DFT results

When Mo3Zr2N5 (R-3m) is calculated with MACE-MPA-0 (machine-learned potential), the lowest optical phonon frequency at Γ (imaginary shown as negative) is 55.92 cm⁻¹.
When 2H delafossite copper indium oxide (+3.6% shear strain between [11-20] and [0001]) is calculated with r²SCAN, the lowest optical phonon frequency at Γ (imaginary shown as negative) is 37.80 cm⁻¹.
We ran SevenNet-0 (machine-learned potential) on Hf2CoCu (P4/mmm) and found that its lowest optical phonon frequency at Γ (imaginary shown as negative) is -34.59 cm⁻¹.
When cubic Au1 Mn1 Si1 (F-43m, cubic) is calculated with PBE, the lowest optical phonon frequency at Γ (imaginary shown as negative) is 196.1 cm⁻¹.
When orthorhombic La3 N3 O4 Sn2 (Immm, orthorhombic) is calculated with MACE-MPA-0 (machine-learned potential), the lowest optical phonon frequency at Γ (imaginary shown as negative) is -173.8 cm⁻¹.
We ran PBE on tetragonal ordered HgS0.5Se0.5 (P-4m2, tetragonal) (+1% uniaxial strain along [001], other dimensions held) and found that its lowest optical phonon frequency at Γ (imaginary shown as negative) is 20.55 cm⁻¹.
When orthorhombic ordered W0.5Mo0.5 (Cmmm, orthorhombic) (+1.5% biaxial strain in the (010) plane) is calculated with LDA, the lowest optical phonon frequency at Γ (imaginary shown as negative) is 128.3 cm⁻¹.
We ran PBEsol on CuPt-ordered GaAlAs2 (R3m) and found that its lowest optical phonon frequency at Γ (imaginary shown as negative) is 63.94 cm⁻¹.
When tetragonal Lu2 N4 O3 Si3 (P-42_1m, tetragonal) is calculated with MACE-MPA-0 (machine-learned potential), the lowest optical phonon frequency at Γ (imaginary shown as negative) is 41.14 cm⁻¹.
When monoclinic Ag1 Na1 O2 (C2/m, monoclinic) (+3% shear strain between [010] and [100]) is calculated with PET-OMat-S (machine-learned potential), the lowest optical phonon frequency at Γ (imaginary shown as negative) is 117.0 cm⁻¹.
When SiWO4 (Cmmm) (on the lattice of SiGeO4) is calculated with SevenNet-0 (machine-learned potential), the lowest optical phonon frequency at Γ (imaginary shown as negative) is -200.4 cm⁻¹.
When hexagonal Al1 B1 N1 P1 (P-6m2, hexagonal) (+3% shear strain between [1-100] and [11-20]) is calculated with PBE+D3(BJ), the lowest optical phonon frequency at Γ (imaginary shown as negative) is 50.50 cm⁻¹.
When monoclinic Be1 S2 Sn1 (Cm, monoclinic) is calculated with MACE-MPA-0+D3(BJ) (machine-learned potential), the lowest optical phonon frequency at Γ (imaginary shown as negative) is 118.5 cm⁻¹.
We ran PBEsol on trigonal Li1 S2 Sc1 (P3m1, trigonal) (on the lattice of LiAlS2) and found that its lowest optical phonon frequency at Γ (imaginary shown as negative) is -51.21 cm⁻¹.
We ran MACE-MPA-0+D3(BJ) (machine-learned potential) on orthorhombic Al1 O4 Sc1 Zn1 (Imma, orthorhombic) and found that its lowest optical phonon frequency at Γ (imaginary shown as negative) is 124.9 cm⁻¹.
We ran PBE on β-trilithium vanadate (+1.6% uniaxial strain along [010]) and found that its lowest optical phonon frequency at Γ (imaginary shown as negative) is 140.0 cm⁻¹, its average high-frequency dielectric constant is 3.171 and its static refractive index n(0) averaged over directions is 1.781.